RbGeSbBr$_6$ in P312, #149, point defect V$_{\mathrm{Br}}^{0}$, 27-atom cell | AM05 | total spin magnetic moment of the cell: 1 Bohr magnetons | largest local magnetic moment (spin contribution): 0.553 Bohr magnetons
Y$_3$NO$_3$ in R$\bar{3}$m, #166 | DD-r2SCANH | theoretical largest energy gap near the Fermi level: 3.978 eV | theoretical HOMO-LUMO gap: 3.978 eV
Ca$_2$ScO$_3$, (001) thin film, about 10 Å thick ({110} on the underlying cubic axes), with Mg for the outermost Ca | hybrid DFT (HSE06) | work function Φ: 4.11 eV
Pt$_8$Ga in I4/mmm, #139 | DFT (PBEsol) | mean density of states in a window of roughly ±0.4 eV centred on E$_F$: 0.955 states/eV per atom
SrLaNiO4 in I4mm, (100) surface, 9.5 Å film | DFT (PBEsol) (remark: doubtful) | work function Φ: 3.75 eV
ringwoodite (Mg$_2$SiO$_4$), point defect Sb$_{\mathrm{Mg}}$, 1 in 16 | DFT (r2SCAN) | substitution energy: 8.41 eV
Ni2AgSi in P4/mmm, (110) surface, 9.7 Å film | DFT (PBEsol) | specific surface energy: 1.53 J/m^2
Ni$_6$Cu$_7$Al in Amm2, #38, point defect Zn$_{\mathrm{Ni}}$ (site 1 of 6), 16.7% Zn | DFT (PBEsol) | mean density of states in a window of roughly ±0.4 eV centred on E$_F$: 0.848 states/eV per atom | total spin magnetic moment of the cell: 0.000 Bohr magnetons | largest local magnetic moment (spin contribution): 0.000 Bohr magnetons